Calculated properties

formula	space group	case	functional	remark	result	lab value
Ba2Mn3As2O2	I-4m2	Te substituting for As, 1 in 8	GGA-PBEsol	-	energy of substitution 0.5 eV	-
gallium aluminum phosphide GaAl$_2$P$_3$	P3m1, no. 156	(11$\bar{2}$0) face, film 5.8 angstroms in thickness	GGA-PBE	-	surface energy γ 0.9 J/m2	-
β-Ge$_3$N$_4$(0001) surface	P6$_3$/m, no. 176	film 4.7 angstroms in thickness	GGA-PBE	-	calculated energy band gap 0.4 eV	-
Cd2AsCl	P3m1	Cu substituting for Cd (3-fold site), under -1.2% of biaxial strain in the (0001) plane (on the ordered crystal's own axes), 5.56% Cu	GGA-PBE	doubtful	net μ$_{spin}$ per cell 0.234 μB; highest spin moment of any atom 0.040 μB	-
Hg2Zn3S5	Cm	neutral Hg vacancy (site 1 of 2), 30-atom cell, from the pure elements	GGA-PBEsol	-	E$_f$ 1.9 eV	-
TiBrCl	P4/nmm	-	LDA	-	E$_f$ -1.2 eV per atom	-
aluminum indium gallium phosphide AlIn$_2$Ga$_3$P$_6$	Cm, no. 8	-	HSE06@PBE	-	calculated energy band gap 2.1 eV	-
tungsten molybdenum silicide WMoSi$_4$	C2/m, no. 12	(100) face, film 7.8 angstroms in thickness	revPBE	-	work function Φ 4.3 eV	-
HfZrGe$_2$Si$_2$N$_8$	Pm, no. 6	-	GGA-PBE	doubtful: the cell and its end members may not have kept one structure	mixing energy relative to HfGe$_3$Si$_2$N$_8$ and HfZr$_3$Si$_2$N$_8$ in the Pm structure 11.12 meV/atom	-
InGa2Al3N6	Cm	neutral Al vacancy (site 3 of 3), 36-atom cell	HSE06@PBE	-	calculated largest eigenvalue gap in the neighborhood of the Fermi level 1.219 eV; calculated energy gap between occupied and unoccupied states 0.341 eV; net μ$_{spin}$ per cell 3 μB; highest spin moment of any atom 0.252 μB	-
half-Heusler ZrCoSb	-	-	LDA	-	calculated energy band gap 1.1 eV	-
SnGe2N4	Imma	C substituting for N (next to 3 Ge and 1 Sn), 1 in 16	HSE	-	calculated largest eigenvalue gap in the neighborhood of the Fermi level 0.767 eV; net μ$_{spin}$ per cell 1 μB; highest spin moment of any atom 0.308 μB	-
LuOF	R-3m	(0001) surface, 6.2 Å film	PBEsol+D3(BJ)	-	ionisation energy 6.4 eV	-
SnSi$_4$Ge$_5$	Cm, no. 8	B$_{Si}$ (site 4 of 4), site fraction 1/12	GGA-PBEsol	-	energy of substitution 0.8 eV	-
marcasite-type FeSe$_2$	Pnnm, no. 58	S$_{Se}$, site fraction 1/16	GGA-PBEsol	-	energy of substitution -0.2 eV	-
WMoPt$_2$ intermetallic	Pmm2, no. 25	Pb$_{Mo}$, site fraction 1/8	r²SCAN	-	cell parameter a 2.750 Å; b 4.509 Å; unit cell dimension c 4.974 Å; average distance from the dopant site to its 12 nearest neighbors 2.862 Å; relative change in mean atomic volume 1.550 %	-
zirconium tantalum carbide ZrTaC$_2$	R$\bar{3}$m, no. 166	-	GGA-PBEsol	-	cell parameter a 3.210 Å; unit cell dimension c 15.82 Å	-
SnSiC$_2$	P$\bar{4}$m2, no. 115	-	LDA	-	Γ-point frequency of the computational cell's topmost phonon branch 736.8 cm-1	-
β-GaS	P6$_3$/mmc, no. 194	two-dimensional (2D) nanosheet, 1-layer-thick film	PBE+D3(BJ)	-	electron affinity χ 3.7 eV	-
Bi2Sb4Te9	C2/m	sheet, 1 layer	PBE+D3(BJ)	-	E$_f$ -0.1 eV per atom	-
indium gallium phosphide In$_2$GaP$_3$	P3m1, no. 156	Zn$_{Ga}$ (site 1 of 2), site fraction 1/6	GGA-PBEsol	-	cell parameter a 4.046 Å; unit cell dimension c 19.86 Å; average distance from the dopant site to its 4 nearest neighbors 2.406 Å; relative change in mean atomic volume -0.349 %	-
body-centered cubic Li	-	C$_{i}^{0}$, 54-atom host supercell, chemical potentials taken from the elemental phases	LDA	doubtful: it includes the strain energy of another functional's geometry	E$_f$ 1.7 eV	-
Ge$_{13}$Si	R3m, no. 160	Vac$_{Ge}^{0}$ (site 10 of 13), supercell of 42 atoms	LDA	-	calculated energy gap between occupied and unoccupied states 0.000 eV	-
layered lithium cobalt oxide	R-3m, rhombohedral	(11-20) facet, 5.6 Å thick film	SevenNet-l3i5 (machine-learned potential)	-	surface energy γ 1.3 J/m2	-
AgInSn	P3m1	(11-20) surface, 8.7 Å film	r²SCAN	-	calculated energy band gap 0.0 eV	-
magnesium zinc oxide Mg$_3$Zn$_2$O$_5$	Immm, no. 71	(001) face, film 22.7 angstroms in thickness	PBE+D2	-	electron affinity χ 4.4 eV	-
PdPtBrCl$_3$	-	two-dimensional (2D) nanosheet	GGA-PBEsol	-	nearest-neighbor distance averaged over all atoms 2.309 Å; vertical height h between the lowest and highest atoms 5.127 Å; cell parameter a 6.357 Å; b 8.325 Å; mean Cl–neighbor distance (2 nearest neighbors) 2.297 Å; mean Br–neighbor distance (2 nearest neighbors) 2.410 Å	-
beta-InSe	P63/mmc	-	LDA	-	E$_f$ -0.5 eV per atom	InSe (phase not stated): formation enthalpy = -28 kcal/mol (298 K)
AlPO$_4$(001) surface	P2$_1$, no. 4	film 9.0 angstroms in thickness	HSE06@PBE	-	calculated energy band gap 5.6 eV	bulk AlPO4 (phase not stated): optical gap = 8.1 eV
Ti$_4$W$_2$NbMoSi$_8$	Amm2, no. 38	-	GGA-PBEsol	-	calculated energy band gap 0.0 eV	-
La3SeS2	Immm	-	PET-OMAD-S (machine-learned potential)	-	atomic volume 25 Å3/atom	-
IrCoGeSi	P2$_1$, no. 4	-	GGA-PBE	-	cell parameter a 4.705 Å; b 4.649 Å; unit cell dimension c 4.779 Å; density 11.18 g/cm³; nearest-neighbor distance averaged over all atoms 2.393 Å; lattice parameter β (conventional cell) 90.87 deg	-